{"compound": "formation of SiH2CH3 and HBr from SiH3CH3 and a free Br atom via gas-phase abstraction", "method": "collision-limit rate theory on ωB97M-V//ωB97X-D3(BJ)", "remark": "no saddle was found, and the real rate may be far lower", "log10 of an upper bound on the reaction probability per collision (100 °C, high-pressure limit)": -2.7, "log10 of an upper bound on the reaction probability per collision (200 °C, high-pressure limit)": -1.8, "log10 of an upper bound on the reaction probability per collision (300 °C, high-pressure limit)": -1.1, "log10 of an upper bound on the reaction probability per collision (400 °C, high-pressure limit)": -0.7}
{"compound": "amorphous In-Ga-Zn-O (In:Ga:Zn = 1:1:4)", "system": "In atom (bonded to 5 O at 2.00 to 2.29 Å), defect-free, quenched sample 3", "method": "HSE06 on r2SCAN geometries", "remark": "such values missed their lab check, which had only other elements; a learned potential made the glass", "quadrupole coupling C_Q of ¹¹⁵In [MHz]": -213}
{"compound": "C atom in an interstitial site of the asymmetric 86° (8 -9 1 5)/(4 -3 -1 -15) GB in hcp Ru", "system": "site ranked 17 of 84 from the most stable by a learned potential, 0.97 solute atoms per nm²", "method": "r²SCAN", "remark": "not checked against measurements", "segregation energy from its most stable site in bulk Ru (negative if bound) [eV]": -1.18}
{"compound": "InGaZnO4 in a low-density amorphous state at 4.75 g/cm³", "system": "O atom (bonded to 2 In and 2 Zn; 2.95 Å from the defect) at an O vacancy holding one H (charge -1; as H on metal; the missing O was bonded to 3 In; nearest metals In at 2.0 Å, In at 2.2 Å, In at 2.3 Å, Ga at 3.2 Å and Zn at 3.6 Å)", "method": "r²SCAN", "remark": "such values missed their lab check; a learned potential made the glass; it may ionize in a larger cell; metals trap two of the electrons, and in HSE06 such forms are almost never as stable as charge +1; the sign means little, as η is near 1", "quadrupole coupling C_Q of ¹⁷O [MHz]": -2.17, "field-gradient asymmetry η": 0.90}